First-principles data

- Ga-Zn-O in the amorphous phase (Ga:Zn at. ratio 1:1), O atom (bonded to 3 Ga; 3.51 Å from the defect) at interstitial H (charge -1; as a hydroxyl; nearest metals Ga at 2.4 Å, Zn at 2.4 Å, Ga at 2.7 Å, Ga at 2.8 Å and Ga at 2.8 Å): r2SCAN (remark: not checked against measurements; a learned potential made the glass; metals trap two of the electrons, and in HSE06 such forms are almost never as stable as charge +1; includes a lasting rearrangement of the glass; without the cell's charged background, about 0.2 eV higher per unit of positive charge; with the core hole its sign may differ) initial-state O 1s binding energy relative to the average for oxygen in the defect-free film 0.04 eV, O 1s binding energy shift without final-state effects, relative to the same atom in the absence of the defect 0.11 eV
- OH⁻ formation from HfF2(OH)2 by gas-phase DEA with loss of neutral HfF2(OH): CCSD(T)//ωB97X-D3(BJ) (remark: not checked against measurements) thermochemical threshold at 0 K 3.99 eV
- Ni6 cluster adsorbed on monolayer MoS2, without surface reaction: HSE06+D3(BJ)//r2SCAN+rVV10 (remark: the same calculation in r2SCAN+rVV10 missed its lab check) energy of the heaped or upright form less the flat-lying form 0.20 eV
- dissociation of adsorbed SiH2N(CH3)2 into SiHN(CH3)2* and H* on Si-terminated t-WSi2(112) (tetragonal): harmonic transition-state theory on optB88-vdW//rev-vdW-DF2 (remark: the same calculation in rev-vdW-DF2 missed its lab check on barriers) log10 of the rate constant of the forward reaction in s⁻¹ at 200 °C 7.5, log10 of the rate constant of the forward reaction in s⁻¹ at 300 °C 8.5, log10 of the rate constant of the forward reaction in s⁻¹ at 400 °C 9.2
- alpha-quartz silicon dioxide, complex of the fluorine interstitial and the fluorine interstitial, charge -1, spin 1/2, about C1 symmetry, nucleus: O with 2 Si at 1.63 to 1.75 Å, 2.25 Å from the atom with the most spin: DD-PBE0 on HSE06 geometries (remark: this charge is never the stable one; HSE06, which gave the structure, may spread the hole too far) ¹⁷O Fermi contact term -54.5 MHz, uniaxial hyperfine constant b of the oxygen-17 nucleus (A∥ = a + 2b) -51.5 MHz, nuclear quadrupole coupling constant of ¹⁷O 5.41 MHz, net spin within the atom's Voronoi cell 0.303 electrons
- amorphous In-Ga-Zn-O (In:Ga:Zn = 1:3:6), O atom (bonded to 1 In and 3 Zn; 3.43 Å from the defect) at interstitial H (charge -1; as a hydroxyl; nearest metals Zn at 2.4 Å, Ga at 2.4 Å, Zn at 2.6 Å, Ga at 2.9 Å and Zn at 3.2 Å): LAK on r2SCAN geometries (remark: such values missed their lab check; a learned potential made the glass; it may ionize in a larger cell; metals trap two of the electrons, and in HSE06 such forms are almost never as stable as charge +1) oxygen-17 quadrupolar coupling C_Q 1.74 MHz
- Ge-doped wurtzite Al0.75Sc0.25N with Ge on 12.5% of cation sites and charge-compensating vacancies on 4.17% of cation sites, fully relaxed, single Al28Sc12Ge6N48 SQS, single domain: r2SCAN (remark: not checked against measurements) piezoelectric modulus e33 2.15 C m⁻², piezoelectric modulus e31 -0.45 C m⁻², piezoelectric modulus e15 -0.25 C m⁻², clamped-film piezoelectric coefficient e31,f -1.39 C m⁻²
- non-crystalline InGaZnO4, O atom (neighbours Ga at 1.86 Å (which has 4 O), Zn at 1.98 Å (4 O), Zn at 2.24 Å (4 O), In at 2.25 Å (5 O); 2.43 Å from the defect) at an O vacancy (charge +2; the missing O was bonded to 2 In, 1 Ga and 1 Zn; nearest metals Ga at 2.1 Å, In at 2.4 Å, Zn at 2.6 Å, In at 2.8 Å and Zn at 3.2 Å): r2SCAN with a full core hole (remark: such values missed their lab check; a learned potential made the glass; includes a lasting rearrangement of the glass) E_onset(with defect) − E_onset(without defect) for the same atom's O K-edge absorption 0.05 eV, O K-edge XAS spectral centroid relative to that of the same atom in the absence of the defect -0.25 eV
- SiH3(NiPr2) on hydroxylated h-La2O3(0001) (10.0 OH/nm²), associative (non-dissociative) adsorption at 0.83 nm⁻²: HSE06-D3//r2SCAN+rVV10 (remark: not checked against measurements; one of several forms of this termination; the surface is metastable, as it has a lower form) adsorption energy E_ads (negative = exothermic) -1.26 eV
- silicon (100)-(2×1) whose dimers each hold one OH and one hydrogen, all OH on the same side of the row, after 0.8 OH per nm² are replaced by chlorine, removal of one surface atom as SiCl(g), A = 1.18 nm² per surface cell: HSE06//r2SCAN+rVV10 (remark: not checked against measurements; an upper bound) lowest removal energy found among the sites, with any ligands supplied by the surface 6.07 eV
- In-Zn-O in the amorphous phase (In:Zn at. ratio 2:1), O atom (neighbours In at 2.09 Å (which has 5 O), In at 2.16 Å (4 O), In at 2.19 Å (5 O), In at 2.24 Å (6 O); 3.03 Å from the defect) at an O vacancy (charge +1; the missing O was bonded to 1 In and 2 Zn; nearest metals Zn at 1.8 Å, In at 2.1 Å, Zn at 2.5 Å, In at 3.5 Å and In at 3.5 Å): HSE06 on r2SCAN geometries (remark: not checked against measurements; a learned potential made the glass; this form is never the stable one in HSE06) ¹⁷O isotropic hfcc -43.7 MHz, ¹⁷O HFC tensor principal value of least magnitude -27.1 MHz, intermediate-magnitude principal value of the ¹⁷O hyperfine tensor -27.3 MHz, largest-magnitude principal value of the ¹⁷O hyperfine tensor -76.6 MHz
- isolated neutral Mg–Ti diatomic system, CM-frame energies, classical scattering off the repulsive wall of the lowest electronic state found: scalar-relativistic r2SCAN (remark: not checked against measurements) σ_m at 100 eV 3.09 Å², σ_m at 300 eV 1.63 Å², σ_m at 1000 eV 0.725 Å², σ_m at 3000 eV 0.321 Å²
- SiO2/Si0.75Ge0.25(110) stack with the Si0.75Ge0.25 coherently strained to silicon, Si atom (bonded to 4 O at 1.61 to 1.63 Å; 4.9 Å from the defect's centre; 5.0 Å into the amorphous SiO2 from the interface) at a Si dangling bond (backed by three O) (charge 0; spin moment 1 μB; 4.3 Å into the amorphous SiO2 from the interface) in a stack: PBEsol ΔSCF on HSE06 geometries (remark: atoms' shifts narrowly missed their lab check; one small model of the interface; the mean of any spin-split line; the frozen core made Si's shifts 12% too large in test molecules) Si 2p core-level shift relative to the same atom in the defect-free structure 0.00 eV
- fcc rhodium metal, substitutional silver: PBEsol (remark: this method missed its lab check) one third of the trace of the isotropic elastic dipole tensor, Tr(P)/3 (positive if the defect expands the lattice) 5.2 eV
- δ-AuSn, at the r2SCAN equilibrium geometry: LAK + Boltzmann transport with a constant mean free path (remark: the same calculation in r2SCAN missed its lab check) Hall carrier concentration n_H at 295 K (from the magnitude of the mean R_H) 4.00 ×10²² cm⁻³, Hall mobility per nm of mean free path at 295 K 1.40 cm2/V·s
- cobalt disilicide (CoSi2) (Fm-3m), free-standing (100) slab, 1.24 nm thick,, thickness 9 atomic layers, two Si-terminated surfaces, plus an ordered top-side F adlayer, areal density 7.1 at./nm²: RPBE on rescaled r2SCAN geometries (remark: this method missed its lab check on elements' work functions) average work function of the top and bottom surfaces 5.27 eV
- isolated neutral Ar–In diatomic system, CM-frame energies, classical scattering off the repulsive wall of the lowest electronic state found: scalar-relativistic Hartree-Fock (remark: not checked against measurements) σ_m at 100 eV 4.51 Å², σ_m at 300 eV 2.61 Å², σ_m at 1000 eV 1.37 Å², σ_m at 3000 eV 0.668 Å²
- HfSiO4 (I41/amd), Al on Hf's site: DD-RSH-CAM nearest-neighbour distance d_NN of Al (neighbour: O), charge +1 1.85 Å, off-centre displacement of the Al atom at charge +1 0.47 Å, nearest-neighbour distance d_NN of Al (neighbour: O), charge -1 1.96 Å, off-centre displacement of the Al atom at charge -1 0.31 Å
- clean Cu(111), reaction B2H6 → H* + B2H5* (dissociative adsorption), lateral cell area of 0.88 nm²: transition-state theory on RPBE//r2SCAN+rVV10 (remark: r2SCAN+rVV10 missed its lab check on barriers) log10(rate/s⁻¹) per free site from the gas at 1 Torr, 100 °C -11.1, log10(rate/s⁻¹) per free site from the gas at 1 Torr, 200 °C -8.4, log10(rate/s⁻¹) per free site from the gas at 1 Torr, 300 °C -6.5, log10(rate/s⁻¹) per free site from the gas at 1 Torr, 400 °C -5.2
- AlCl3 adsorbed on zinc-blende ZnS(110), with one H2S for each top Zn, a third of them split into SH and H, associative (non-dissociative) adsorption at 0.82 nm⁻²: r2SCAN+rVV10 (remark: not checked against measurements) ΔE_ads relative to ½ Al2Cl6(g) -0.90 eV
- fluorine interstitial defect in amorphous In-Ga-Zn oxide of metal composition In:Ga:Zn = 4:2:3, site where it relaxes to a fluoride ion in the -1 charge state, d(F–In) = 2.25, 2.31, 2.47 Å, E_F = E_C, μ_F = ½E(F2): r2SCAN (remark: a learned potential made the glass; not checked against measurements; one site in one model) charged-state formation energy (q = -1) -3.22 eV
- tetragonal-phase (P4mm) PbTiO3(001) with IrO2-terminated SrIrO3(001) top and bottom contacts shorted together, 17 cation planes thick, ending in PbO, cubic perovskite SrIrO3 strained to fit the film, abrupt single-domain model, at the interface that the polarization points toward: r2SCAN+rVV10 (remark: not checked against measurements) interfacial O–Ir contact density (O in the film, Ir in the electrode) 6.6 per nm², minimum O(film)–Ir(electrode) interatomic distance d_min 2.14 Å, ⟨d⟩ of O(film)–Ir(electrode) contacts 2.14 Å, interfacial Pb–O contact density (Pb in the film, O in the electrode) 26.6 per nm², minimum Pb(film)–O(electrode) interatomic distance d_min 2.49 Å, ⟨d⟩ of Pb(film)–O(electrode) contacts 2.49 Å
- bare NiSi(010), in the setting Pnma, whose b is the shortest axis, O atom (bonded to C, and to Si of the surface) of intact adsorbed acetic acid, coverage 0.89 per nm²: r2SCAN ΔSCF on r2SCAN+rVV10 geometries (remark: not checked against measurements; the thin slab distorts; the surface is metastable, as it has a lower form; at best metastable, as a reacted form is lower) O 1s CLS vs. C-bonded O in gas-phase AcOH (WF of the adsorbate-free surface added) -1.86 eV, initial-state contribution to the O 1s core-level shift relative to O bonded to C in gas-phase AcOH, with the work function of the adsorbate-free surface added 1.34 eV, screening term in ΔE_B(O 1s) relative to C-bound O in AcOH(g), with the adsorbate-free work function φ added to the Fermi-referenced E_B -3.20 eV
- SnO2 (P42/mnm) with Ta on 3.12% of the Sn sites (8.6×10²⁰ cm⁻³), periodic array of neutral dopants, at the undoped r2SCAN lattice, no spin-orbit coupling: r2SCAN (remark: not checked against measurements) Fermi level position above the CBM (pristine host, same electron density, compensating jellium) 1.117 eV